Simulation summary

compound & case & method & remark & solution energy (taking up bixbyite Sc2O3 and giving off β-Ga2O3) [eV per Sc] & doping-induced shift of the dopant-side vacuum level relative to the far-side vacuum level [eV] \\
\hline
unsupported (100) thin film of β-phase (C2/m) Ga$_2$O$_3$ with a thickness of 6 cation layers & indexed on a 12.2 × 3.0 × 5.8 Å cell, 2×1 cell, bare, doped with 1 Sc for Ga per 35 Å² cell, dopants in the second cation layer & LDA on r²SCAN+rVV10 geometries & not checked against measurements & 0.285 & -0.17 \\